We ran r²SCAN on La$_{2}$RuAgC (#123) and found that its volume is 22.4 Å³/atom.
We ran r²SCAN on ThMgSi$_{2}$ (#141) and found that its volume is 20.6 Å³/atom.